compound & system & theory & remark & thermodynamic charge-state transition energy (-1/-2) measured from the valence band top of 4H-SiC [eV] \\
\hline
V_O near the interfaces of SiO₂ on the two polar faces of 4H-SiC & 1.7 Å deep in a-SiO₂ on C-face 4H-SiC (0001̄), interface 2, 2 Si neighbours & HISS & one site in one model; one charge is only metastable; the same calculation in HSE06 missed its lab check & 3.88 \\